{"compound": "monoclinic ZrO₂, space group P21/c, doped with yttrium (6.25% of cation sites) and containing 1.56% compensating oxygen vacancies", "system": "+3% biaxial strain relative to the polar phase's (001) plane, lowest-energy orientation for this phase, one Zr₃₀Y₂O₆₃ SQS cell", "method": "r2SCAN+rVV10", "remark": "not checked against measurements", "total energy difference with respect to the Pca2_1 ferroelectric film [meV per formula unit]": -87.8}
{"compound": "monoclinic HfO₂, space group P21/c, doped with barium (3.12% of cation sites) and containing 1.56% compensating oxygen vacancies", "system": "+1% biaxial strain relative to the polar phase's (001) plane, lowest-energy orientation for this phase, one Hf₃₁BaO₆₃ SQS cell", "method": "HSE06 on r2SCAN+rVV10 geometries", "remark": "not checked against measurements", "total energy difference with respect to the Pca2_1 ferroelectric film [meV per formula unit]": -45.0}
{"compound": "calcium-doped tetragonal HfO₂ (space group P42/nmc) with Ca on 3.12% of its cation sites and compensating vacancies on 1.56% of its O sites", "system": "-1% biaxial strain relative to the polar phase's (111) plane, lowest-energy orientation for this phase, one Hf₃₁CaO₆₃ SQS cell", "method": "HSE06 on r2SCAN+rVV10 geometries", "remark": "the same calculation in r2SCAN+rVV10 missed its lab check; the tetragonal cell is distorted, and is tetragonal only on average", "total energy difference with respect to the Pca2_1 ferroelectric film [meV per formula unit]": 38.3}
{"compound": "polar orthorhombic (Pca21) ZrO₂", "system": "coherent with the (111) plane of the polar phase at -3% biaxial strain, in its own most stable orientation", "method": "DFT-PBEsol", "remark": "not checked against measurements", "total energy difference with respect to the Pca2_1 ferroelectric film [meV per formula unit]": -0.7}
{"compound": "tetragonal (P42/nmc) ZrO2 with Ce on 6.25% of the cation sites", "system": "clamped to the polar phase's (111) plane at +2% biaxial strain, in its own lowest orientation, one quasi-random Zr30Ce2O64 cell", "method": "DFT (LDA)", "remark": "the same calculation in r2SCAN+rVV10 missed its lab check; the tetragonal cell is distorted, and is tetragonal only on average", "total energy difference with respect to the Pca2_1 ferroelectric film [meV per formula unit]": -2.3}
{"compound": "antipolar orthorhombic Pbca HfO₂ with a strontium cation fraction of 3.12% and a compensating oxygen-vacancy concentration of 1.56% of O sites", "system": "-1% biaxial strain relative to the polar phase's (001) plane, lowest-energy orientation for this phase, one Hf₃₁SrO₆₃ SQS cell", "method": "DFT (LDA)", "remark": "not checked against measurements", "total energy difference with respect to the Pca2_1 ferroelectric film [meV per formula unit]": -21.8}
{"compound": "monoclinic (P21/c) HfO2", "system": "clamped to the polar phase's (011) plane at +2% biaxial strain, in its own lowest orientation", "method": "DFT-PBEsol", "remark": "not checked against measurements", "total energy difference with respect to the Pca2_1 ferroelectric film [meV per formula unit]": 21.8}
{"compound": "polar o-ZrO₂ with 3.12% of the cations replaced by Ba and 1.56% of the O sites left vacant as compensation", "system": "+1% biaxial strain relative to the polar phase's (001) plane, lowest-energy orientation for this phase, one Zr₃₁BaO₆₃ SQS cell", "method": "DFT-r2SCAN", "remark": "not checked against measurements", "total energy difference with respect to the Pca2_1 ferroelectric film [meV per formula unit]": -5.2}
{"compound": "strontium-doped tetragonal ZrO₂ (space group P42/nmc) with Sr on 3.12% of its cation sites and compensating vacancies on 1.56% of its O sites", "system": "-3% biaxial strain relative to the polar phase's (111) plane, lowest-energy orientation for this phase, one Zr₃₁SrO₆₃ SQS cell", "method": "HSE06 on r2SCAN+rVV10 geometries", "remark": "the same calculation in r2SCAN+rVV10 missed its lab check; the tetragonal cell is distorted, and is tetragonal only on average", "total energy difference with respect to the Pca2_1 ferroelectric film [meV per formula unit]": -50.7}
{"compound": "Ce-alloyed polar Pca2₁ Hf₀.₅Zr₀.₅O₂ with Ce on 6.25% of cation sites", "system": "-1% biaxial strain relative to the polar phase's (111) plane, lowest-energy orientation for this phase, one Hf₁₅Zr₁₅Ce₂O₆₄ SQS cell", "method": "DFT-PBEsol", "remark": "not checked against measurements", "total energy difference with respect to the Pca2_1 ferroelectric film [meV per formula unit]": 0.0}
{"compound": "antipolar orthorhombic Pbca Hf₀.₅Zr₀.₅O₂ with a gadolinium cation fraction of 6.25% and a compensating oxygen-vacancy concentration of 1.56% of O sites", "system": "-1% biaxial strain relative to the polar phase's (001) plane, lowest-energy orientation for this phase, one Hf₁₅Zr₁₅Gd₂O₆₃ SQS cell", "method": "DFT-r2SCAN", "remark": "not checked against measurements", "total energy difference with respect to the Pca2_1 ferroelectric film [meV per formula unit]": -14.1}
{"compound": "polar o-ZrO₂ with 6.25% of the cations replaced by Gd and 1.56% of the O sites left vacant as compensation", "system": "-2% biaxial strain relative to the polar phase's (001) plane, lowest-energy orientation for this phase, one Zr₃₀Gd₂O₆₃ SQS cell", "method": "HSE06 on r2SCAN+rVV10 geometries", "remark": "not checked against measurements", "total energy difference with respect to the Pca2_1 ferroelectric film [meV per formula unit]": -22.5}
{"compound": "polar orthorhombic (Pca21) Hf0.5Zr0.5O2", "system": "clamped to the polar phase's (111) plane at +2% biaxial strain, in its own lowest orientation, one quasi-random Hf16Zr16O64 cell", "method": "DFT-PBEsol", "remark": "not checked against measurements", "total energy difference with respect to the Pca2_1 ferroelectric film [meV per formula unit]": 0.0}
{"compound": "Si-alloyed polar Pca2₁ ZrO₂ with Si on 6.25% of cation sites", "system": "0% biaxial strain relative to the polar phase's (111) plane, lowest-energy orientation for this phase, one Zr₃₀Si₂O₆₄ SQS cell", "method": "r2SCAN+rVV10", "remark": "not checked against measurements", "total energy difference with respect to the Pca2_1 ferroelectric film [meV per formula unit]": 0.0}
{"compound": "polar o-HfO₂ with 6.25% of the cations replaced by Al and 1.56% of the O sites left vacant as compensation", "system": "-3% biaxial strain relative to the polar phase's (001) plane, lowest-energy orientation for this phase, one Hf₃₀Al₂O₆₃ SQS cell", "method": "DFT-r2SCAN", "remark": "not checked against measurements", "total energy difference with respect to the Pca2_1 ferroelectric film [meV per formula unit]": -54.9}
{"compound": "monoclinic Hf₀.₅Zr₀.₅O₂, space group P21/c, doped with gallium (6.25% of cation sites) and containing 1.56% compensating oxygen vacancies", "system": "-1% biaxial strain relative to the polar phase's (001) plane, lowest-energy orientation for this phase, one Hf₁₅Zr₁₅Ga₂O₆₃ SQS cell", "method": "r2SCAN+rVV10", "remark": "not checked against measurements", "total energy difference with respect to the Pca2_1 ferroelectric film [meV per formula unit]": -25.1}